Simulation summary

Lu3Gd2Tl3 [P6_3/mcm, hexagonal] by PBE+U -> net magnetic moment μ 0.00 Bohr magnetons per atom
MnCd2S3 [I-4m2, tetragonal], cell parameters taken from MnHg2S3 by r2SCAN+rVV10 -> net magnetic moment μ 0.00 Bohr magnetons per atom
CuCr2Se4 [Fd-3m] by DFT (PBE) -> net magnetic moment μ 0.74 Bohr magnetons per atom [observed: saturation moment per atom 0.706 μB (normal spinel)]
NiCr2S2O10 [P-1, triclinic] by PBE+U -> net magnetic moment μ 0.27 Bohr magnetons per atom